{"formula": "triclinic magnesium scandium nitride MgSc3N", "sg": "P1, triclinic", "xc": "HSE06 hybrid DFT", "mean density of states in a window of roughly ±0.4 eV centred on EF [states/eV per atom]": 0.620}
{"formula": "zinc-blende HgSe", "case": "Li substituting for Hg (Li_Hg), Li doping level: 12.5%", "xc": "PBEsol+D3(BJ)", "calculated energy gap between occupied and unoccupied states [eV]": 0.000}
{"formula": "PtAu3", "sg": "C2/m", "case": "neutral Pt vacancy, 32-atom cell, Pt-rich", "xc": "DFT (PBEsol)", "ΔEf [eV]": 0.62}
{"formula": "orthorhombic hafnium copper carbide Hf3CuC(110) surface", "sg": "Cmcm, orthorhombic", "case": "9.5 Å thick film", "xc": "HSE12", "calculated band gap [eV]": 0.00}
{"formula": "hexagonal yttrium chromium germanide YCr6Ge6(10-11) surface", "sg": "P6/mmm, hexagonal", "case": "7.7 Å thick film", "xc": "r2SCAN meta-GGA", "remark": "doubtful", "magnetic moment [μB per atom]": 0.58}
{"formula": "La2Co2Ge2N", "sg": "C2/m", "case": "(010) surface, 5.9 Å film", "xc": "DFT (PBEsol)", "surface energy σ [J/m^2]": 1.58}
{"formula": "tetragonal cobalt titanium silicide CoTi2Si2", "sg": "P4/mbm, tetragonal", "xc": "MVS", "mean density of states in a window of roughly ±0.2 eV centred on EF [states/eV per atom]": 0.452}
{"formula": "tetragonal MgAg2GeS4(100) surface", "sg": "I-4, tetragonal", "case": "14.1 Å thick film", "xc": "DFT-LDA", "ionization energy [eV]": 6.26}
{"formula": "tetragonal niobium nickel arsenide Nb4NiAs", "sg": "P4/mcc, tetragonal", "case": "neutral As-on-Ni antisite (As_Ni), supercell size: 24 atoms, reference: pure elements", "xc": "OFR2", "remark": "doubtful: it includes the strain energy of another functional's geometry", "ΔEf [eV]": -1.13}
{"formula": "Sn5Te7", "sg": "P-3m1", "case": "Sb substituting for Sn (site 2 of 3), 1 in 15", "xc": "r2SCAN+rVV10", "substitution energy E_sub [eV]": 0.33}
{"formula": "trigonal InAl5P4Sb2", "sg": "P3m1, trigonal", "xc": "r2SCAN meta-GGA", "cell parameter a [angstrom]": 4.060, "c lattice constant [angstrom]": 20.19}
{"formula": "TiNb2WC2", "sg": "Pm", "case": "neutral W vacancy (site 2 of 2), 24-atom cell, from the pure elements", "xc": "BEEF-vdW", "remark": "doubtful: it includes the strain energy of another functional's geometry", "ΔEf [eV]": 4.34}
{"formula": "rhombohedral ZnAlSbTe(11-20) surface", "sg": "R3m, rhombohedral", "case": "8.7 Å thick film", "xc": "DFT (PBEsol)", "ionization energy [eV]": 5.05}
{"formula": "triclinic LiAgCdGeSe3Te", "sg": "P1, triclinic", "xc": "PET-OMat-S (machine-learned potential)", "average volume per atom [Å³/atom]": 27.7}
{"formula": "monoclinic Al2B4N5As", "sg": "Cm, monoclinic", "case": "neutral Al-site vacancy (V_Al) (site 1 of 2), supercell size: 24 atoms, reference: pure elements", "xc": "DFT (PBEsol)", "ΔEf [eV]": 3.69}
{"formula": "tetragonal intermetallic PuGa6", "sg": "P4/nbm, tetragonal", "case": "Al substituting for Ga (Al_Ga) (5-fold site), 1 of 24 replaced", "xc": "r2SCAN meta-GGA", "remark": "not the ground state", "mean density of states in a window of roughly ±0.4 eV centred on EF [states/eV per atom]": 0.586, "near-EF spin polarization [%]": 55.43, "total spin magnetic moment of the cell [μB]": 22.12, "max. atomic spin moment ms [μB]": 5.080}
{"formula": "tetragonal potassium nickel fluoride K2NiF4(001) surface", "sg": "I4/mmm, tetragonal", "case": "19.4 Å thick film", "xc": "r2SCAN meta-GGA", "remark": "not the ground state", "max. atomic spin moment ms [μB]": 1.728}
{"formula": "tetragonal intermetallic Fe6PtPdNi2(110) surface", "sg": "P4mm, tetragonal", "case": "5.6 Å thick film", "xc": "HSEsol", "mean density of states in a window of roughly ±0.2 eV centred on EF [states/eV per atom]": 0.341, "max. atomic spin moment ms [μB]": 3.533}
{"formula": "Hf3Ti3Mo2N8", "sg": "P2/m", "xc": "r2SCAN meta-GGA", "formation energy per atom [eV/atom]": -1.54}
{"formula": "Hf3Ta4C7", "sg": "C2/m", "case": "neutral Ta-on-Hf antisite (site 2 of 2), 42-atom cell", "xc": "DFT (PBEsol)", "mean density of states in a window of roughly ±0.4 eV centred on EF [states/eV per atom]": 0.256}
{"formula": "CsNbP2O8", "sg": "C2/m", "case": "Br substituting for O (site 3 of 3), 1 in 24", "xc": "optB88-vdW", "total spin magnetic moment of the cell [μB]": 1, "max. atomic spin moment ms [μB]": 0.668}
{"formula": "monoclinic vanadium molybdenum tin telluride VMoSn3Te10", "sg": "Cm, monoclinic", "xc": "MVS", "magnetic moment [μB per atom]": 0.14}
{"formula": "tetragonal intermetallic MgSc2Ru4Al", "sg": "P4/mmm, tetragonal", "case": "Sn substituting for Al (Sn_Al), 1 of 4 replaced", "xc": "DFT (PBEsol)", "mean density of states in a window of roughly ±0.4 eV centred on EF [states/eV per atom]": 0.994}
{"formula": "TiNb3CN3", "sg": "R3m", "case": "(11-20) surface, 7.7 Å film", "xc": "HSE06 hybrid DFT", "E_vac − EF [eV]": 3.45}
{"formula": "SrRhSn", "sg": "P4/nmm", "case": "(100) surface, 11.2 Å film", "xc": "r2SCAN+SOC", "remark": "doubtful: it includes the strain energy of another functional's geometry", "surface energy σ [J/m^2]": 0.71}
{"formula": "MgO2", "sg": "Pa-3", "case": "In substituting for Mg, 6.25% In", "xc": "r2SCAN meta-GGA", "total spin magnetic moment of the cell [μB]": 1, "max. atomic spin moment ms [μB]": 0.462}
{"formula": "CuAgAl2S3Te", "sg": "P1", "xc": "r2SCAN meta-GGA", "formation energy per atom [eV/atom]": -0.78}
{"formula": "orthorhombic strontium gold antimonide Sr2Au2Sb(010) surface", "sg": "Immm, orthorhombic", "case": "9.9 Å thick film", "xc": "mBEEF", "E_vac − EF [eV]": 3.70}
{"formula": "orthorhombic La2OSe2", "sg": "Cmc21, orthorhombic", "xc": "HSE06 hybrid DFT", "calculated smallest valence-to-conduction band gap at the same k-point [eV]": 3.003}
{"formula": "monoclinic Sr4O3F2(010) surface", "sg": "C2/m, monoclinic", "case": "5.4 Å thick film", "xc": "r2SCAN meta-GGA", "calculated band gap [eV]": 1.94}
{"formula": "Sc4Pt3Ga", "sg": "R-3m", "xc": "r2SCAN+SOC", "remark": "doubtful: it includes the strain energy of another functional's geometry", "formation energy per atom [eV/atom]": -1.15}
{"formula": "tetragonal lead tin selenide PbSnSe2(100) surface", "sg": "P4/nmm, tetragonal", "case": "8.5 Å thick film", "xc": "mBEEF", "ionization energy [eV]": 4.69}